First-principles data

Q: What does RPA@PBEsol give for CoV [Pm3̄m] (remark: doubtful: it includes the strain energy of another functional's geometry)?
A: The ΔH_f is -0.10 eV/atom.

Q: What does LDA give for BSe [R-3m] (remark: doubtful: it includes the strain energy of another functional's geometry)?
A: The ΔH_f is -0.15 eV/atom.

Task: estimate the BLYP result for SrSb [P6₃/mmc].
Answer: ΔH_f -1.12 eV/atom

Q: What does PET-OMat-S (machine-learned potential) give for Ni₄MnEr [F4̄3m]?
A: The ΔH_f is -0.31 eV/atom.

Q: What does LDA give for Al₃Sc₂GaN₆ [P3m1]?
A: The ΔH_f is -1.56 eV/atom.

Task: estimate the r2SCAN+D4 result for Cu₂MgSiSSe₃ [Cm] (remark: doubtful: it includes the strain energy of another functional's geometry).
Answer: ΔH_f -0.70 eV/atom

Q: What does PBEsol give for Ba3STe2 [I4/mmm]?
A: The ΔH_f is -1.85 eV/atom.

Task: estimate the PBEsol result for SnIr₃V₂ [P4/mmm].
Answer: ΔH_f -0.29 eV/atom

Task: estimate the PBEsol result for Fe2InB2 [Cmmm].
Answer: ΔH_f -0.19 eV/atom

Task: estimate the SG4 result for BiGaTeSe [Cm].
Answer: ΔH_f -0.26 eV/atom

Task: estimate the SevenNet-l3i5 (machine-learned potential) result for RhV₃Hf₂ [R3̄m].
Answer: ΔH_f -0.31 eV/atom

Task: estimate the HSE06 result for HgCd₂Sn₃Te₆ [P3m1].
Answer: ΔH_f -0.24 eV/atom

Task: estimate the PBEsol result for VNiInBr₆ [P312] (remark: not the ground state).
Answer: ΔH_f -0.76 eV/atom

Q: What does r2SCAN give for Ca2GaGe [Amm2]?
A: The ΔH_f is -0.70 eV/atom.

Task: estimate the HSE06 result for ScInZnSe3 [Cmcm].
Answer: ΔH_f -1.15 eV/atom

Task: estimate the r2SCAN result for SnCu₂Ag [P4mm].
Answer: ΔH_f 0.15 eV/atom

Q: What does HSE06 give for IrNaS₂ [P3m1]?
A: The ΔH_f is -0.79 eV/atom.

Q: What does HSE06 give for ZnHgSeTe [Cc]?
A: The ΔH_f is -0.51 eV/atom.

Task: estimate the PBEsol result for Ga5Al3P8 [P3m1].
Answer: ΔH_f -0.46 eV/atom

Task: estimate the HSE06 result for cubic perovskite NbBaO₃ [Pm3̄m].
Answer: ΔH_f -2.90 eV/atom

Task: estimate the OFR2 result for Al₆PtGe₂ [P6̄2m].
Answer: ΔH_f -0.25 eV/atom

Task: estimate the PBEsol result for MoPt3 [I4/mmm].
Answer: ΔH_f -0.30 eV/atom

Q: What does PBEsol give for Ru₂NbZr [Fm3̄m]?
A: The ΔH_f is -0.39 eV/atom.

Task: estimate the SCAN result for Y2ZnAl [P4/mmm] (remark: doubtful: it includes the strain energy of another functional's geometry).
Answer: ΔH_f -0.46 eV/atom